Calculated properties

Within PBEsol on HSE06 geometries, a Si dangling bond (backed by three C) with N in place of the Si (charge +1; spin moment 1 μB; 1.2 Å into the 4H-SiC from the interface at the Si face (0001) of 4H-SiC; nearest its centre are N at 0.0 Å, C at 1.5 Å and C at 1.5 Å) in a stack of 4H-SiC slab with SiO₂-covered polar surfaces (remark: atoms' shifts narrowly missed their lab check; one small model of the interface) is found to have a mean defect-induced chemical shift of the silicon 2p binding energy (initial state, 2 atoms at 3.0 Å from the defect centre) of 0.64 eV, an initial-state contribution to the defect-induced Si 2p binding-energy shift of an atom 3.1 Å from the defect's center of 0.69 eV, an initial-state contribution to the defect-induced Si 2p binding-energy shift of an atom 3.2 Å from the defect's center of 0.67 eV, an initial-state contribution to the defect-induced C 1s binding-energy shift of an atom 3.2 Å from the defect's center of 0.45 eV, an initial-state contribution to the defect-induced Si 2p binding-energy shift of an atom 3.3 Å from the defect's center of 0.78 eV and a mean defect-induced chemical shift of the carbon 1s binding energy (initial state, 2 atoms at 3.3 Å from the defect centre) of 0.46 eV. Within DD-r2SCAN + one-dimensional multiphonon theory with HSE06 coupling, Be on Si's site in 3C-SiC (F-43m) (net spin 2 μB at charge 0 and 1 μB at charge -1) (remark: the spin is unsure; the carrier changes its orbital on the way; from an extrapolated curve; near or past the s-wave limit, so it only shows fast capture; such values missed their lab check badly, and real capture can be far faster) is found to have a direct multiphonon hole capture cross-section at 300 K, charge state -1 of 2.2e-13 cm². diffusion of the pair of substitutional Ge and a vacancy on Al sites along the Σ5 (310)[001] symmetric tilt grain boundary in CsCl-type IrAl was studied in PBEsol (remark: not checked against measurements), where its E_seg relative to the same defect in bulk IrAl (negative = bound) equals -0.59 eV. an isolated Na adatom on Cu(110) was studied in r2SCAN+rVV10, where its nearest-neighbor Cu distance at the lowest-energy site equals 2.94 Å, its zad − z_top(clean) at the lowest-energy site equals 1.91 Å, its Bader partial charge at the energetically preferred site equals 0.82 e and its abs(ms) of the adatom from Hirshfeld partitioning, lowest-energy adsorption site equals 0.00 μB. The lanthanum-vacancy pair (La_Hf–V_O) in hafnon (HfSiO₄) (charge -2, spin 1/2, about Cs symmetry) was studied in PBEsol on HSE06 geometries, where its net unpaired spin on all hafnium atoms combined equals 0.39 electrons, its net unpaired spin on all lanthanum atoms combined equals 0.19 electrons, its net unpaired spin on all oxygen atoms combined equals 0.26 electrons and its net unpaired spin on all silicon atoms combined equals 0.16 electrons. an unsupported (101) nanosheet comprising 4 cationic layers of orthorhombic Pca21-HfO₂ (polar axis c, bare) was studied in r2SCAN+rVV10 (remark: not checked against measurements; includes the effect of the field from its faces' net charge; it may have no barrier to the lower form; only metastable), where its E_rel with respect to the lowest minimum located for this film equals 107 meV per cation. Within r2SCAN on HSE06 geometries, a germanium dopant on a phosphorus site in zinc-blende InP (charge 0, spin 1/2, about C1 symmetry, nucleus: P with 4 In at 2.56 to 2.58 Å, 4.19 Å from the atom with the most spin) (remark: sensitive to the k-mesh; the isotropic part lacks core polarization) is found to have an isotropic hfcc a(³¹P) of 43.7 MHz and a dipolar ³¹P hyperfine coupling T (A∥ = A_iso + 2T) of 25.0 MHz. A vanadium dopant on an aluminum site in alpha-Al₂O₃ (net spin 2 μB at charge 0 and 3 μB at charge -1) was studied in HISS (remark: such values missed their lab check), where its classical (Franck-Condon) emission energy for radiative electron capture at charge 0 equals 2.65 eV, its optical ionization energy (vertical) for electron detrapping from charge -1 equals 5.12 eV, its vertical emission energy for radiative capture of a hole by the defect in charge state -1 equals 4.33 eV and its vertical optical transition energy for hole ionization at q = 0 equals 6.79 eV. An O atom (bonded to 4 In; to 3 In without the defect; 3.06 Å from the defect) at an O vacancy (charge +2; the missing O was bonded to 4 In; nearest metals In at 1.8 Å, In at 2.4 Å, In at 2.9 Å, In at 3.0 Å and Zn at 3.2 Å) in amorphous In-Zn oxide (In:Zn = 5:1) was studied in LAK on r2SCAN geometries (remark: such values missed their lab check; a learned potential made the glass), where its nuclear quadrupole coupling constant C_Q of ¹⁷O equals -2.23 MHz. Within HSE06 ΔSCF on r2SCAN+rVV10 geometries, an O atom (bonded to 2 Si and Ge of the surface) of reacted O2 (split into O (on Si) and O (on Ge and Si)) on bare Si0.5Ge0.5(100), with buckled dimers (p(2×2)) (coverage 0.82 per nm²) (remark: not checked against measurements; one random arrangement of the alloy; other products may be lower) is found to have an EB(O 1s) − EB(O 1s of O bonded to 2 H in gas-phase H₂O) of -3.42 eV. Within r2SCAN ΔSCF on r2SCAN+rVV10 geometries, an O atom (in C4H10GaO; bonded to C and Ga, and to Ga of the surface; accepting an H bond from O) of the adsorbed product of the step O-GaEt2* + N2O → O-GaEt(OEt)* + N2 (earlier: GaEt3 binds at O-H and loses Et as C2H6) on hydroxylated β-Ga₂O₃(010) surface with 5.8 terminal and 5.8 bridging OH groups per nm² (coverage 0.73 per nm²) (remark: not checked against measurements; the product may have lower forms) is found to have a chemical shift ΔEb of the oxygen 1s binding energy relative to oxygen bonded to nitrogen in N₂O vapour of -4.93 eV, an initial-state contribution to the O 1s core-level shift relative to O bonded to N in gas-phase N₂O of -2.15 eV and a core-hole screening part of the O 1s CLS relative to O bonded to N in an isolated N₂O molecule of -2.78 eV. CH₄ on the α-quartz SiO₂(10-10) surface with a vicinal silanol density of 7.6 per nm² (coverage 0.76 per nm², intact) was studied in r2SCAN+rVV10 (remark: this method missed its lab check), where its adsorption energy, negative when adsorption is favourable equals -0.14 eV. the elementary step *SiF₂N(CH₃)₂ → *SiFN(CH₃)₂ + *F on tetragonal-phase MoSi₂(110) with mixed Mo/Si termination was studied in rev-vdW-DF2, where its d(Si–F) at the transition state for the bond being cleaved equals 2.31 Å, its imaginary frequency of the transition state (magnitude, rigid slab) equals 161 cm-1, its net Bader charge on the adsorbate in the activated complex equals -0.60 e and its zero-point energy correction to the forward activation energy equals -0.05 eV. Within LAK on r2SCAN geometries, an O atom (bonded to 1 In and 2 Ga at 1.90 to 2.13 Å) in amorphous ternary oxide containing indium and gallium in a mole ratio of 1 to 1 (defect-free, quenched sample 5) (remark: such values missed their lab check; a learned potential made the glass) is found to have a nuclear quadrupole coupling constant C_Q of ¹⁷O of 3.68 MHz. A magnesium dopant on an aluminum site in rhombohedral perovskite LaAlO₃ (net spin 1 μB at charge 0 and 0 μB at charge -1) was studied in HISS, where its ΔQ in the one-dimensional configuration coordinate diagram (0/-1) equals 2.82 amu^½ Å and its largest atom displacement on changing charge state, 0/-1 equals 0.20 Å. Within r2SCAN ΔSCF on r2SCAN+rVV10 geometries, a C atom (bonded to O and 2 C) of intact adsorbed acetylacetone (enol) on In₂O₃(111) (bixbyite, clean surface) (coverage 0.56 per nm²) (remark: not checked against measurements; at best metastable, as a reacted form is lower) is found to have an EB(C 1s) − EB(C 1s of Hacac gas, site bonded to O and 2 C with heavy atoms at 1.25, 1.43 and 1.50 Å) of -1.80 eV, an initial-state part of the C 1s shift (relative to C bonded to O and 2 C in gaseous Hacac, 1.25, 1.43 and 1.50 Å from its heavy neighbours) of -0.38 eV and a final-state (screening) part of the C 1s shift (relative to C bonded to O and 2 C in gaseous Hacac, 1.25, 1.43 and 1.50 Å from its heavy neighbours) of -1.42 eV. A Zn atom (bonded to 5 O; to 4 O without the defect; 2.61 Å from the defect) at interstitial H (charge -1; as a hydroxyl; nearest metals In at 2.5 Å, Zn at 2.6 Å, In at 2.7 Å, In at 2.7 Å and Zn at 2.8 Å) in amorphous indium gallium zinc oxide with an atomic ratio of In:Ga:Zn = 1:2:1 was studied in r²SCAN (remark: not checked against measurements; a learned potential made the glass; it may ionize in a larger cell; metals trap two of the electrons, and in HSE06 such forms are almost never as stable as charge +1; includes a lasting rearrangement of the glass; without the cell's charged background, about 0.2 eV higher per unit of positive charge; with the core hole its sign may differ), where its Zn 1s binding energy shift in the initial-state approximation, relative to the Zn mean in the pristine film equals -0.26 eV and its initial-state ΔBE(Zn 1s) vs. the same atom without the defect equals -0.13 eV. Within DD-r2SCAN, Sc on Al's site next to interstitial H in wurtzite AlN (P63mc) (net spin 0 μB at charge +1 and 1 μB at charge 0, in a metastable form at charge +1) (remark: one charge is never the lowest (negative U); such values missed their lab check) is found to have a classical (Franck-Condon) emission energy for radiative electron capture at charge +1 of 0.80 eV, an optical ionization energy (vertical) for electron detrapping from charge 0 of 6.10 eV, a vertical emission energy for radiative capture of a hole by the defect in charge state 0 of 0.54 eV and a vertical optical transition energy for hole ionization at q = +1 of 5.84 eV. Within rev-vdW-DF2, the TS for inward diffusion of S at Si-terminated NbSi₂(10-12) (1.0 S atoms/nm², between its most stable site up to 2.15 Å deep and that 2.15 to 4.3 Å deep) (remark: the saddle leads to a state with a displaced host atom) is found to have a vertical offset of S above the highest atoms of the clean substrate of -4.14 Å, a closest sulfur–silicon contact distance of 2.25 Å, a closest sulfur–niobium contact distance of 2.50 Å and a partial charge on S from Bader analysis of -1.47 e. Within r²SCAN, Ru substituting for Al at the Σ11 (113)[1-10] symmetric tilt grain boundary in L12 Al3Sc (one solute atom per 1.11 nm²) (remark: not checked against measurements) is found to have an E_seg at the most stable segregation site, relative to a substitutional site in bulk Al₃Sc (negative if bound) of 0.08 eV. Mn replacing Si at the Σ5 (310) symmetric tilt boundary about [001] in fluorite-structured CoSi₂ (one solute atom per 0.89 nm²) was studied in r²SCAN (remark: not checked against measurements), where its E_seg at the most stable segregation site, relative to a substitutional site in bulk CoSi₂ (negative if bound) equals -0.99 eV. Mg in place of one Mo atom 0.7 Å below the Mo(111) surface was studied in rev-vdW-DF2, where its vertical offset of Mg above the highest atoms of the clean substrate equals -0.39 Å, its shift of Mg from its lattice site equals 0.34 Å, its closest magnesium–molybdenum contact distance equals 2.80 Å, its partial charge on Mg from Bader analysis equals 1.30 e and its largest host-lattice atomic displacement u_max equals 0.20 Å. Within LAK on r2SCAN geometries, an O atom (bonded to 1 Ga and 2 Zn; 3.06 Å from the defect) at an O vacancy with one H 4.2 Å away (charge -1; as H on metal; the missing O was bonded to 4 Zn; the metals nearest to the vacant site are Zn at 1.5 Å, Zn at 1.7 Å, In at 2.1 Å, Zn at 2.7 Å and Zn at 3.3 Å) in amorphous indium gallium zinc oxide with an atomic ratio of In:Ga:Zn = 1:1:4 (remark: such values missed their lab check; a learned potential made the glass; it may ionize in a larger cell; metals trap two of the electrons, and in HSE06 such forms are almost never as stable as charge +1) is found to have a nuclear quadrupole coupling constant C_Q of ¹⁷O of 4.72 MHz. Within r²SCAN, an O atom (bonded to 1 Ga and 2 Zn; 2.99 Å from the defect) at two interstitial H from a split H2 (charge 0; as one H on metal and a hydroxyl; the metals nearest to either H are Zn at 1.7 Å, Zn at 1.7 Å, Zn at 2.3 Å, Ga at 2.4 Å and Ga at 2.6 Å) in a-InGaZnO₄ (low density, 5.53 g/cc) (remark: not checked against measurements; a learned potential made the glass; with the core hole its sign may differ) is found to have an O 1s binding energy shift in the initial-state approximation, relative to the O mean in the pristine film of -0.67 eV and an initial-state ΔBE(O 1s) vs. the same atom without the defect of -0.53 eV.